Computed values

According to r2SCAN+rVV10, SiH3(NMe2) adsorbed on GaAs(100)-(2×2), ending in As-S pairs (coverage 0.78 per nm², intact) has a minimum non-bonding separation of adsorbate N from surface As of 2.89 Å and a largest Si-N bond length change upon adsorption of 0.020 Å.